## amorphous In-Ga oxide (In:Ga = 2:1), In atom (bonded to 6 O; 3.48 Å from the defect) at an O vacancy (charge +2; the missing O was bonded to 2 In and 1 Ga; nearest metals In at 2.0 Å, In at 2.1 Å, Ga at 2.4 Å, In at 2.9 Å and Ga at 3.4 Å)
LAK on r2SCAN geometries results
remark: such values missed their lab check, which had only other elements; a learned potential made the glass; includes a lasting rearrangement of the glass
nuclear quadrupole interaction constant C_Q(¹¹⁵In): -162 MHz

## Co/1T-HfSe$_2$ monolayer (single adatom)
HSE06//r2SCAN+rVV10 results
remark: the same calculation in r2SCAN+rVV10 missed its lab check on barriers; the program warned about an electronic state; may depend on the cell and k-mesh; functionals disagree on its spin
lowest hopping diffusion barrier: 0.453 eV

## cubic BAs (F-43m), vacancy of As next to interstitial H, charge +1, C3v symmetry, local vibrational mode: the 3rd highest of 3 found about its light atoms, mostly of atoms other than the defect's H, in a phonon gap
DFT (r2SCAN) results
remark: its lab check passed, but had no case like this
harmonic wavenumber ν̃: 498 cm⁻¹
harmonic wavenumber for a supercell of 64 lattice sites with single-k-point sampling: 504 cm⁻¹
harmonic LVM frequency ω after D-for-H substitution at the defect: 481 cm⁻¹
harmonic vibrational wavenumber after ¹¹B → ¹⁰B isotope substitution at a site 1.20 Å from the H of the defect: 517 cm⁻¹

## an O vacancy near the interface of amorphous HfO2 on amorphous SiO2 (model 2), 5.4 Å into the amorphous HfO2 from interface 1, total charge 0, reaction: among the atoms of the O vacancy + H2, a step that breaks Hf-H, Hf-H, Hf-H and Hf-O and forms Hf-H, Hf-H, Hf-O, Hf-H and Hf-O
RPBE results
remark: one path at one site in one model; not checked against measurements
reaction energy: 0.03 eV